PET-OMat-S (machine-learned potential) gives CsSiS3 (P-1, No. 2) (-1.5% strain applied along the [100] axis) a volume of 29.2 Å³ per atom.
PET-OMAD-S (machine-learned potential) gives CsRbMg2P2 (P4mm) a bulk modulus of 24 GPa.